SnRh6Sb [No. 225], neutral tin vacancy (VSn), 32-atom cell | HSE06 | average DOS within approximately ±0.4 eV of the Fermi level 0.586 states/eV per atom
Sn3PdPt2La2Ca [No. 38] | PBEsol | incompressibility 96 GPa
Ca2Pd6Si [R-3m] | PET-OMat-S (machine-learned potential) (remark: doubtful) | lowest Γ-point phonon frequency excluding acoustic modes (imaginary reported as negative) 86.93 cm^-1
Zn2Cd3Mg3O8 [No. 38], neutral zinc on the cadmium site (ZnCd) (site 1 of 2), 32-atom cell | LC-ωPBE | calculated widest DOS gap near the Fermi level E_F 7.170 eV | calculated E_gap (HOMO-LUMO) 7.170 eV
GaPdCaSr [No. 5], germanium substituting for gallium (GeGa), 1 in 7 | PBEsol | energy of substitution -0.3 eV
CuIr, (100) surface slab, about 11 Å thick ({111} on the underlying cubic axes), with Pt for the outermost Cu | r2SCAN | workfunction 5.6 eV
Sn7Fe2La3 [No. 10], calcium substituting for lanthanum (CaLa) (next to 4 Fe and 10 Sn), 1 in 6 | r2SCAN (remark: doubtful: it includes the strain energy of another functional's geometry) | energy of substitution 0.8 eV
SrPd2Ge2 [I4/mmm] | r2SCAN | average DOS within approximately ±0.2 eV of the Fermi level 0.523 states/eV per atom
Li2FeBr4 [Cmmm], Bi substituting for Fe, 1 in 4 | r²SCAN0 | calculated E_gap (HOMO-LUMO) 1.311 eV | total spin magnetic moment of the cell 11 Bohr magnetons | max. atomic spin moment m_s 3.646 Bohr magnetons
AlB2-type NbB2 [No. 191], palladium substituting for niobium (PdNb), 1 in 8 | PBEsol | energy of substitution 3.5 eV
In4P3As [P3m1], (11-20) surface, 10.5 Å film | PET-MAD-S 1.6 (machine-learned potential) | surface energy σ 0.6 J/m^2
(001) AuAgTe surface [No. 12], 16.7 Å film | PBEsol | average DOS within approximately ±0.2 eV of the Fermi level 0.167 states/eV per atom
GaNbTiC [No. 187] | PET-OMAD-S (machine-learned potential) | ΔH_f -0.7 eV per atom
In2Pd2Sc [No. 164] | WC | average DOS within approximately ±0.2 eV of the Fermi level 0.378 states/eV per atom
Sr3Al2Ge4 [C2/m], (110) surface, 3.9 Å film | r²SCAN+D3(BJ) | valence band maximum below the vacuum level 2.9 eV
Al5InAs6 [No. 5], neutral arsenic vacancy (VAs) (next to 3 Al and 1 In), 48-atom cell, from the pure elements | HSE06 | formation energy E_f 4.0 eV
In4PAs2Sb [No. 111], neutral indium on the phosphorus site (InP), 32-atom cell | LDA | calculated E_gap (HOMO-LUMO) 0.000 eV
Heusler GaMnCo2 [No. 225], silicon substituting for gallium (SiGa), 1 in 8 | PBEsol+DMFT | largest long-lived d-shell local moment in the paramagnetic state 3.355 Bohr magnetons | instantaneous d-shell moment (maximum over sites) 3.551 Bohr magnetons
Rh6LaGe4 [No. 187], neutral germanium vacancy (VGe) (9-fold site), 33-atom cell | PBEsol | average DOS within approximately ±0.4 eV of the Fermi level 0.571 states/eV per atom
MnAu9Ag2 [P4/mmm] | PBEsol (remark: not the ground state) | average DOS within approximately ±0.4 eV of the Fermi level 0.357 states/eV per atom | spin polarization near E_F -19.94 % | max. atomic spin moment m_s 4.166 Bohr magnetons
Fe3Ru6TiHf2C3 [No. 12] | vdW-DF2 (remark: doubtful: it includes the strain energy of another functional's geometry) | mixing enthalpy with respect to P4/mmm HfRu2FeC and P4/mmm TiRu2FeC 2.942 meV atom⁻¹
BeZn3S2Se2 [R3m], (11-20) surface, 3.8 Å film | HSE03 | valence band maximum below the vacuum level 6.7 eV
PbAuNaSe2 [No. 13] | SevenNet-l3i5 (machine-learned potential) | ΔH_f -0.6 eV per atom
BaSrZrTaO6 [F-43m] | r²SCAN+D3(BJ)-ATM (remark: doubtful: the cell and its end members may not have kept one structure) | mixing enthalpy with respect to Fm-3m Ba2ZrTaO6 and Fm-3m Sr2ZrTaO6 3.557 meV atom⁻¹
Zr8N7 [No. 12], phosphorus substituting for nitrogen (PN) (site 4 of 4), 1 in 14 | BEEF-vdW | average DOS within approximately ±0.4 eV of the Fermi level 0.361 states/eV per atom
(101) AlW4Nb5 surface [No. 123], 9.5 Å film | r2SCAN | average DOS within approximately ±0.2 eV of the Fermi level 0.775 states/eV per atom
NiPdCo3 [No. 160], iron substituting for cobalt (FeCo) (next to 9 Co and 3 Ni), 16.7% Fe | PBEsol | unit cell dimension a 2.546 Å | unit-cell parameter c 30.72 Å | average of the 12 shortest interatomic distances from the doping site 2.511 Å | change in average atomic volume 0.639 %
(10-10) GaPdLa surface [No. 189], 12.4 Å film | r²SCAN+rVV10+SOC | workfunction 2.5 eV
ordered Sn0.25Si0.25Ge0.5 [No. 26] | LAK | calculated E_g 0.4 eV
(001) SnCuSbSe3 surface [No. 11], 8.7 Å film | HISS | electron affinity (EA) 3.9 eV
In3GaSb3As [Pm] | PBEsol | ω_max(Γ) of the simulation cell 218.8 cm^-1 | mixing enthalpy with respect to Amm2 In3GaAs4 and Amm2 In3GaSb4 10.34 meV atom⁻¹
Ti4NbGe3 [I4/mcm], (101) surface, 11.3 Å film | HISS | workfunction 3.8 eV